Q: What does r2SCAN+rVV10 with HSE06 band edges give for S on O's site in V2O5 (space group C2/m) (site 4i at 0.15 0 0.48) (remark: further charges may be stable)?
A: The ε(4+/2+) − Ev is 2.28 eV, the Ec − ε(4+/2+) is 0.86 eV, the ε(2+/0) − Ev is 2.38 eV and the Ec − ε(2+/0) is 0.76 eV.

Task: estimate the r2SCAN with HSE06 band edges result for a Mg-for-La substitution (Mg_La) in Mo4La3O16F (space group #2) (site 2i at 0.22 0.72 0.38) (remark: further charges may be stable).
Answer: ε(0/1-) − Ev 1.27 eV and Ec − ε(0/1-) 3.82 eV

Q: What does HSE06 give for a Sc-on-Cu antisite defect (Sc_Cu) in rhombohedral copper scandium oxide?
A: The ε(2+/1+) − Ev is 1.97 eV, the Ec − ε(2+/1+) is 1.62 eV, the ε(1+/0) − Ev is 2.44 eV, the Ec − ε(1+/0) is 1.16 eV, the ε(0/1-) − Ev is 3.17 eV and the Ec − ε(0/1-) is 0.43 eV.

Q: What does r2SCAN with HSE06 band edges give for a Tl vacancy defect (Vac_Tl) in Tl3BS3 (space group #11) (site 2e at 0.17 0.25 0.02) (remark: further charges may be stable)?
A: The ε(0/1-) − Ev is 0.16 eV and the Ec − ε(0/1-) is 1.60 eV.

Q: What does HSE06 give for a Li-for-Ca substitution (Li_Ca) in Mg3CaGeN4 (space group #8) (remark: further charges may be stable)?
A: The ε(0/1-) − Ev is 0.47 eV and the Ec − ε(0/1-) is 1.85 eV.

Q: What does r2SCAN with HSE06 band edges give for Al on Hf's site in cubic Hf3N4 (space group I-43d) (remark: further charges may be stable)?
A: The ε(1+/1-) − Ev is 0.01 eV and the Ec − ε(1+/1-) is 1.94 eV.

Q: What does HSE06 give for an As vacancy defect (Vac_As) in chalcopyrite magnesium silicon arsenide?
A: The ε(3+/2+) − Ev is 0.15 eV, the Ec − ε(3+/2+) is 1.65 eV, the ε(2+/1+) − Ev is 0.18 eV, the Ec − ε(2+/1+) is 1.63 eV, the ε(1+/0) − Ev is 0.73 eV and the Ec − ε(1+/0) is 1.08 eV.

Task: estimate the DD-RSH-CAM result for a Te vacancy defect (Vac_Te) in ZnMgTe2 (space group #122).
Answer: ε(2+/0) − Ev 1.60 eV, Ec − ε(2+/0) 1.75 eV, ε(0/1-) − Ev 2.49 eV, Ec − ε(0/1-) 0.86 eV, ε(1-/2-) − Ev 2.49 eV and Ec − ε(1-/2-) 0.86 eV

Task: estimate the HSE06 result for a Sn-for-Bi substitution (Sn_Bi) in Cr4BiRbO14 (space group #14) (remark: further charges may be stable).
Answer: ε(1+/1-) − Ev 2.78 eV and Ec − ε(1+/1-) 0.65 eV

Task: estimate the r2SCAN with HSE06 band edges result for interstitial H in La2Ag2O2TeSe (space group P4mm) (remark: further charges may be stable).
Answer: ε(1+/1-) − Ev 1.07 eV and Ec − ε(1+/1-) 0.97 eV

Q: What does r2SCAN with HSE06 band edges give for a Cl-for-O substitution (Cl_O) in RTP (RTP) (site 4a at 0.22 0.55 0.68)?
A: The ε(1+/0) − Ev is 3.87 eV and the Ec − ε(1+/0) is 0.92 eV.

Q: What does HSE06 give for C on O's site next to C on O's site in alpha-quartz SiO2 (space group P3221) (remark: C_O–C_O(-2) has rearranged away from the named sites; C_O–C_O(-4) may not be converged)?
A: The ε(2-/4-) − Ev is 7.72 eV and the Ec − ε(2-/4-) is 0.06 eV.